Computed values

WC gives CuPt-ordered Ga2PAs (R3m) (+2% (0001) biaxial strain) a frequency of the lowest Γ-point optical mode (negative values denote imaginary frequencies) of 65.93 1/cm.

PBE+D3(BJ) predicts that half-Heusler LiInSn has a frequency of the lowest Γ-point optical mode (negative values denote imaginary frequencies) of 153.5 1/cm.

PET-OMat-S (machine-learned potential) gives MgZnO2 (P3m1) a frequency of the lowest Γ-point optical mode (negative values denote imaginary frequencies) of 131.6 1/cm.

MACE-MPA-0 (machine-learned potential) gives CsLiO (P63/mmc) a frequency of the lowest Γ-point optical mode (negative values denote imaginary frequencies) of 32.86 1/cm.

DFT-PBE gives Al2PN (R3m) a frequency of the lowest Γ-point optical mode (negative values denote imaginary frequencies) of 151.8 1/cm.

PET-OMat-S (machine-learned potential) predicts that YSc2GaN4 (P1) has a frequency of the lowest Γ-point optical mode (negative values denote imaginary frequencies) of 115.2 1/cm.

PET-OMat-S (machine-learned potential) predicts that PbSi3C4 (P3m1) has a frequency of the lowest Γ-point optical mode (negative values denote imaginary frequencies) of 84.30 1/cm.

GFN1-xTB (tight binding) predicts that ZrTi3O8 (Cmmm) (+4.5% [100]/[010] shear strain) has a frequency of the lowest Γ-point optical mode (negative values denote imaginary frequencies) of -182.7 1/cm.

PET-MAD-S 1.6 (machine-learned potential) predicts that Cs2AgScCl6 (P4/mmm) has a frequency of the lowest Γ-point optical mode (negative values denote imaginary frequencies) of 37.39 1/cm.

PET-OMat-S (machine-learned potential) predicts that Cd6SSe2Te3 (P3m1) has a frequency of the lowest Γ-point optical mode (negative values denote imaginary frequencies) of 18.77 1/cm.

PET-MAD-S 1.6 (machine-learned potential) gives LaAlInN3 (P3m1) a frequency of the lowest Γ-point optical mode (negative values denote imaginary frequencies) of 79.87 1/cm.

PET-OMat-S (machine-learned potential) predicts that RbPbBr3 (Pm-3m) (under 2 GPa pressure) has a frequency of the lowest Γ-point optical mode (negative values denote imaginary frequencies) of -28.56 1/cm.

DFT-PBEsol predicts that BaCdAsF (P4/nmm) (uniaxial strain ∥ [001]: +2%) has a frequency of the lowest Γ-point optical mode (negative values denote imaginary frequencies) of 56.77 1/cm.

DFT-PBEsol gives LiYAgP2 (Pmmm) a frequency of the lowest Γ-point optical mode (negative values denote imaginary frequencies) of 79.27 1/cm.

PET-OMat-S (machine-learned potential) predicts that WMoO6 (Cmmm) has a frequency of the lowest Γ-point optical mode (negative values denote imaginary frequencies) of -285.8 1/cm.

PET-OMat-S (machine-learned potential) gives Ru6GeSi (R-3m) a frequency of the lowest Γ-point optical mode (negative values denote imaginary frequencies) of 29.04 1/cm.

SevenNet-0 (machine-learned potential) predicts that HfWO5 (Pm) has a frequency of the lowest Γ-point optical mode (negative values denote imaginary frequencies) of -56.76 1/cm.

PET-OMAD-S (machine-learned potential) gives LiInO2 (R-3m) (under uniaxial strain of +1.5% in the [0001] direction, other dimensions fixed) a frequency of the lowest Γ-point optical mode (negative values denote imaginary frequencies) of 89.61 1/cm.

PET-OMat-S (machine-learned potential) predicts that SnGeSb4Se8 (Cm) has a frequency of the lowest Γ-point optical mode (negative values denote imaginary frequencies) of -100.5 1/cm.

DFT-PBEsol gives IrCo3GeSi3 (R3) (under 6 GPa pressure) a frequency of the lowest Γ-point optical mode (negative values denote imaginary frequencies) of 149.9 1/cm.

DFT-PBEsol gives B20 FeSi (uniaxial strain ∥ [111]: -4.5%) a frequency of the lowest Γ-point optical mode (negative values denote imaginary frequencies) of 212.0 1/cm.

DFT-PBEsol predicts that AgIn (C2/m) (biaxially strained by +3% in the (001) plane, cell otherwise fixed) has a frequency of the lowest Γ-point optical mode (negative values denote imaginary frequencies) of 61.14 1/cm.

DFT-PBEsol gives Ga2NAs (P-4m2) (+1.12% [100]/[001] shear strain) a frequency of the lowest Γ-point optical mode (negative values denote imaginary frequencies) of 101.0 1/cm.

MACE-MPA-0+D3(BJ) (machine-learned potential) predicts that SnSiO4 (C2) has a frequency of the lowest Γ-point optical mode (negative values denote imaginary frequencies) of -36.33 1/cm.